With DFT (r2SCAN), we obtain for Rh2PdAl3 [P4/mmm] a mean density of states in a window of roughly ±0.4 eV centred on E_F of 0.318 states/eV per atom.
Calculations on intermetallic Ca5Ag2Al [Fmmm, orthorhombic] with DFT (PBEsol) yield a mean density of states in a window of roughly ±0.4 eV centred on E_F of 0.695 states/eV per atom.
With DFT (r2SCAN), we obtain for neutral V_{Au} (site 4 of 4) in gold indium silicide (Au4InSi) [P-1, triclinic] (36-atom supercell) a mean density of states in a window of roughly ±0.4 eV centred on E_F of 0.301 states/eV per atom.
Calculations on strontium gold oxide (SrAuO2) [R-3m, rhombohedral] with DFT (PBEsol) yield a mean density of states in a window of roughly ±0.4 eV centred on E_F of 1.103 states/eV per atom.